Computed values

When C on O's site (1.4 Å outside the electrode's outer plane that the polarization points towards; nearest its centre are C at 0.0 Å, Ti at 2.1 Å and Hf at 2.1 Å) in a stack of o-phase Hf₀.₅Zr₀.₅O₂ MIM stack (TiN(111) electrodes, O excess of 5.6 atoms nm⁻²) is calculated with PBEsol on r2SCAN geometries (remark: atoms' shifts narrowly missed their lab check; one small model of the interface; the oxide has a head-to-head domain wall), the defect-induced initial-state Ti 2p core-level shift for one atom 2.1 Å from the defect center is -0.28 eV, the defect-induced initial-state Hf 4f core-level shift for one atom 2.1 Å from the defect center is -0.76 eV, the defect-induced Ti 2p core-level binding energy shift (initial-state approximation, mean of 2 atoms at 2.2 Å from the defect centre) is -0.03 eV, the defect-induced initial-state Hf 4f core-level shift for one atom 2.2 Å from the defect center is -0.53 eV, the initial-state O 1s BE shift due to the defect for the atom with the lower of 2 distinct values 2.9 Å from its center is -0.20 eV and the defect-induced O 1s XPS binding energy shift in the initial-state approximation for the one atom of the higher-valued of 2 types located 2.9 Å from the center of the defect is -0.13 eV.

We ran PBEsol on r2SCAN geometries on Al on Ti's site (in the electrode's outer plane; nearest its centre are Al at 0.0 Å, O at 1.8 Å and N at 2.0 Å) in a stack of TiN(001)/m-HfO₂(010)/TiN(001) (+3.7 O/nm²) (remark: atoms' shifts narrowly missed their lab check; one small model of the interface) and found that its defect-induced initial-state Ti 2p core-level shift for one atom 3.0 Å from the defect center is 0.02 eV, its defect-induced Ti 2p XPS binding energy shift in the initial-state approximation, averaged over the 3 atoms forming the lower-valued of 2 sets located 3.1 Å from the center of the defect is 0.02 eV, its defect-induced Ti 2p XPS binding energy shift in the initial-state approximation for the one atom of the higher-valued of 2 types located 3.1 Å from the center of the defect is 0.06 eV, its defect-induced initial-state Ti 2p core-level shift for one atom 3.2 Å from the defect center is 0.04 eV, its defect-induced initial-state Hf 4f core-level shift for one atom 3.2 Å from the defect center is -0.03 eV and its defect-induced initial-state O 1s core-level shift for one atom 3.5 Å from the defect center is -0.01 eV.

When La on Hf's site (2.8 Å into the monoclinic HfO2(001) from the electrode's outer plane; nearest its centre are La at 0.0 Å, O at 2.3 Å and O at 2.3 Å) in a stack of metal-insulator-metal stack (monoclinic HfO₂(001), Ti₃AlC(001) electrodes) is calculated with PBEsol on r2SCAN geometries (remark: atoms' shifts narrowly missed their lab check; one small model of the interface; the stack's own moments are left out), the defect-induced initial-state Ti 2p core-level shift for one atom 3.3 Å from the defect center is -0.14 eV, the initial-state Hf 4f BE shift due to the defect for the atom with the lower of 2 distinct values 3.5 Å from its center is -0.20 eV, the defect-induced Hf 4f XPS binding energy shift in the initial-state approximation for the one atom of the higher-valued of 2 types located 3.5 Å from the center of the defect is -0.03 eV, the defect-induced initial-state O 1s core-level shift for one atom 3.5 Å from the defect center is 0.07 eV, the defect-induced Hf 4f XPS binding energy shift in the initial-state approximation, averaged over the 2 atoms forming the lower-valued of 2 sets located 3.7 Å from the center of the defect is -0.13 eV and the defect-induced Hf 4f XPS binding energy shift in the initial-state approximation for the one atom of the higher-valued of 2 types located 3.7 Å from the center of the defect is 0.01 eV.